First-principles data

Ti2Rh2Co2ZnAl (space group Fmm2) by SevenNet-l3i5 (machine-learned potential) -> G_VRH 38.41 GPa, aggregate Young's modulus Y (VRH) 107.6 GPa, ω_max(Γ) of the simulation cell 308.5 cm-1, relative energy taking the P-4m2 atomic ordering with 100% unlike-species pairs as zero 62.28 meV atom⁻¹, Poisson's ratio (Voigt–Reuss–Hill average) 0.401, vL (polycrystal) 5.426 km/s
Mo3Si5Ge (space group C2) by GGA-PBEsol -> G_VRH 151.2 GPa, aggregate Young's modulus Y (VRH) 367.1 GPa, Poisson's ratio (Voigt–Reuss–Hill average) 0.214, vL (polycrystal) 7.787 km/s, transverse sound velocity vt of the polycrystalline aggregate 4.697 km/s, elastic Debye temperature θD 649.6 K
MgZn3SeSTe2 (space group Cm) by MACE-MPA-0 (machine-learned potential) -> G_VRH 20.26 GPa, aggregate Young's modulus Y (VRH) 53.15 GPa, Poisson's ratio (Voigt–Reuss–Hill average) 0.312, vL (polycrystal) 4.023 km/s, transverse sound velocity vt of the polycrystalline aggregate 2.104 km/s, elastic Debye temperature θD 234.7 K
Sc2MnCuSi4 (space group Amm2) by SevenNet-l3i5 (machine-learned potential) -> G_VRH 44.32 GPa, aggregate Young's modulus Y (VRH) 116.2 GPa, Poisson's ratio (Voigt–Reuss–Hill average) 0.311, vL (polycrystal) 5.960 km/s, transverse sound velocity vt of the polycrystalline aggregate 3.119 km/s, elastic Debye temperature θD 424.9 K
RbIrS2 (space group P63/mmc) by PET-OMat-S (machine-learned potential) -> G_VRH 35.51 GPa, aggregate Young's modulus Y (VRH) 89.87 GPa, second-order elastic constant C11 143.9 GPa, second-order elastic constant C12 49.22 GPa, second-order elastic constant C13 36.58 GPa, second-order elastic constant C33 75.45 GPa
UCoSn5 (space group P4/mmm) by PET-OMat-S (machine-learned potential) -> G_VRH 22.92 GPa, aggregate Young's modulus Y (VRH) 61.70 GPa, second-order elastic constant C11 91.98 GPa, second-order elastic constant C12 65.52 GPa, second-order elastic constant C13 45.01 GPa, second-order elastic constant C33 105.5 GPa
Pt2CuZn (space group Cmmm) by PET-OMAD-S (machine-learned potential) -> G_VRH 61.62 GPa, aggregate Young's modulus Y (VRH) 167.1 GPa, total-energy difference E − E_I4/mmm 6.85 meV atom⁻¹, Poisson's ratio (Voigt–Reuss–Hill average) 0.356, vL (polycrystal) 4.164 km/s, transverse sound velocity vt of the polycrystalline aggregate 1.969 km/s
Sc4BP2 (space group I4/mmm) by PET-OMAD-S (machine-learned potential) -> G_VRH 53.51 GPa, aggregate Young's modulus Y (VRH) 133.6 GPa, second-order elastic constant C11 192.8 GPa, second-order elastic constant C12 11.61 GPa, second-order elastic constant C13 40.64 GPa, second-order elastic constant C33 234.5 GPa
Mg2Cd2S3Te (space group R3m) by r²SCAN -> G_VRH 17.18 GPa, aggregate Young's modulus Y (VRH) 46.51 GPa, second-order elastic constant C11 82.05 GPa, second-order elastic constant C12 40.66 GPa, second-order elastic constant C13 35.80 GPa
InSbTe4 (space group P-1) by SevenNet-l3i5 (machine-learned potential) -> G_VRH 7.74 GPa, aggregate Young's modulus Y (VRH) 21.20 GPa, Poisson's ratio (Voigt–Reuss–Hill average) 0.369, vL (polycrystal) 2.422 km/s, transverse sound velocity vt of the polycrystalline aggregate 1.103 km/s, elastic Debye temperature θD 116.0 K
LaY3Zn3Ga (space group R-3m), R-3m order with 50% unlike pairs by SevenNet-0 (machine-learned potential) -> G_VRH 17.85 GPa, aggregate Young's modulus Y (VRH) 48.56 GPa, ω_max(Γ) of the simulation cell 128.8 cm-1, relative energy taking the R3m atomic ordering with 50% unlike-species pairs as zero 2.578 meV atom⁻¹, Poisson's ratio (Voigt–Reuss–Hill average) 0.360, vL (polycrystal) 3.748 km/s
Co5AgAl6 (space group Cmmm) by PET-OMat-S (machine-learned potential) -> G_VRH 58.70 GPa, aggregate Young's modulus Y (VRH) 156.2 GPa, Poisson's ratio (Voigt–Reuss–Hill average) 0.330, vL (polycrystal) 6.067 km/s, transverse sound velocity vt of the polycrystalline aggregate 3.053 km/s, elastic Debye temperature θD 440.4 K